Cl substituting for Ru at the Σ5 (310)[001] symmetric tilt grain boundary in CsCl-type RuAl, one solute atom per 0.84 nm² / r²SCAN (remark: not checked against measurements) / energy of the solute at its most stable segregation site minus that on a substitutional site in bulk RuAl: -1.83 eV